{"formula": "D023 MnPd3", "sg": "I4/mmm, no. 139", "xc": "WC", "N(E) within ~0.2 eV of E_F [states/eV per atom]": 0.896, "spin polarisation in the vicinity of the Fermi level [%]": -0.47, "largest single-site spin moment (m_max) [μB]": 4.021, "lab value": "ordered moment 4.1 μB (tetragonal, for Mn, 77 K)"}